## reaction cyclo[CCHCHCHCH]* → CHCHCHCHC* on Al/Cu-terminated η2-CuAl(001) (axes b < c < a)
RPBE//rev-vdW-DF2 results
reaction barrier measured from the adsorbed reactant: 2.61 eV

## reaction CH3CH(CH3)CH3* → CH3CH(CH2)CH3* + H* on Al-terminated D023-ZrAl3(110)
RPBE//rev-vdW-DF2 results
remark: the reactant is unbound in this method, so this means little
reaction barrier measured from the adsorbed reactant: 1.56 eV

## surface reaction TaI5* → TaI4* + I* on aluminum-terminated Al3Ta(110) precovered with 3.6 CH3CH(CH2)CH3/nm², periodic surface cell of 1.4 square nanometres
rev-vdW-DF2 results
remark: this method missed its lab check on clean surfaces' barriers; the layer rearranges into a higher form than its reference, and a lower one may exist
reaction barrier measured from the adsorbed reactant: 0.06 eV

## dissociation of adsorbed H2 into 2 H adatoms on Ir(111) with CO preadsorbed at 7.8 nm⁻², periodic surface cell of 1.03 square nanometres
r²SCAN+rVV10//rev-vdW-DF2 results
remark: the same calculation in rev-vdW-DF2 missed its lab check on clean surfaces' barriers; DFT didn't follow the whole path
reaction barrier measured from the adsorbed reactant: 0.05 eV
reverse activation barrier from the separately adsorbed products: 1.02 eV
ETS relative to the gas-phase reactant: 0.02 eV

## reaction Ru(chd)(CO)3* → Ru(CO)3* + chd* on Ru(10-15) precovered with 5.9 CO per nm², 1.69 nm² cell, chd: 1,3-cyclohexadiene
r²SCAN+rVV10//rev-vdW-DF2 results
remark: the same calculation in rev-vdW-DF2 missed its lab check on clean surfaces' barriers; the barrier may be far too high, as the path may not begin at the reactant's lowest pose; DFT didn't follow the whole path
reaction barrier measured from the adsorbed reactant: 1.12 eV

## the reaction MoH2(cyclo[CCHCHCHCH])(Cp)* → MoH2(Cp)* + cyclo[CCHCHCHCH]* on Si-terminated hexagonal MoSi2(10-11)
RPBE//rev-vdW-DF2 results
reaction barrier measured from the adsorbed reactant: 0.19 eV

## HCN* → CH* + N* on Pt(111)
RPBE//rev-vdW-DF2 results
reaction barrier measured from the adsorbed reactant: 1.64 eV
ETS relative to the gas-phase reactant: 1.17 eV

## the reaction Co(acac)3* → Co(CH3C(O)CHC(CH2)O)(acac)2* + H* on Si-terminated CoSi2(111) precovered with 6.1 Co per nm², 1.49 nm² cell, acac: acetylacetonate
optB88-vdW//rev-vdW-DF2 results
remark: the same calculation in rev-vdW-DF2 missed its lab check on clean surfaces' barriers; the barrier may be too high, as the path starts above the reactants' lowest state
reaction barrier measured from the adsorbed reactant: 0.69 eV
ETS relative to the gas-phase reactant: -1.69 eV
ΔETS relative to the clean surface (gas-phase reference for both): -1.66 eV

## decomposition of Si3H8* to SiH3SiHSiH3* + H* over silicon-terminated Mo3Si(110) with preadsorbed oxygen (17.0 atoms/nm²), periodic surface cell of 1.35 square nanometres
RPBE//rev-vdW-DF2 results
remark: the surface itself rearranges; the layer rearranges into a lower form than its reference; an adsorbed state may be short-lived; it may split as it lands; the layer has a lower arrangement that the search missed; the saddle has no imaginary mode on a rigid slab; counts from the reactant's rearranged layer; the top may be too high, as its layer is in a higher form than the reactant's; the search may have missed a lower arrangement of the layer; may include a further rebuilding of the surface; the reactant is unbound in this method, so this means little
reaction barrier measured from the adsorbed reactant: 1.88 eV

## reaction SiH3N(CH3)2* → N(CH3)2* + SiH3* on Si-terminated TaSi2(10-12) precovered with 3.9 N(CH3)2 per nm², periodic surface cell of 1.53 square nanometres
RPBE//rev-vdW-DF2 results
remark: an adsorbed state may be short-lived; it may split as it lands; the barrier may be far too high, as the path may not begin at the reactant's lowest pose; the layer rearranges into a higher form than its reference, and a lower one may exist; a lower path, on which other bonds change too, may exist; the reactant is unbound in this method, so this means little
reaction barrier measured from the adsorbed reactant: 2.00 eV

## reaction Al(N(CH3)2)3* → Al(N(CH3)2)2* + N(CH3)2* on Al-terminated θ-CuAl2(001) precovered with 2.2 hfac per nm², 1.83 nm² cell, hfac: hexafluoroacetylacetonate
RPBE//rev-vdW-DF2 results
remark: the surface itself rearranges; the layer rearranges into a higher form than its reference, and a lower one may exist; the layer has a lower arrangement that the search missed; the search may have missed a lower arrangement of the layer; the reactant is unbound in this method, so this means little
reaction barrier measured from the adsorbed reactant: 1.78 eV

## reaction Ti(CH3CH(CH3)O)4* → Ti(CH3CH(CH3)O)3* + CH3CH(CH3)O* on Si-terminated C54-TiSi2(111) precovered with 2.8 CH3CH(CH3)O per nm², periodic surface cell of 1.82 square nanometres
rev-vdW-DF2 results
remark: this method missed its lab check on clean surfaces' barriers; the surface itself rearranges; the search may have missed a lower arrangement of the layer
reaction barrier measured from the adsorbed reactant: 1.39 eV
ETS relative to the gas-phase reactant: 0.41 eV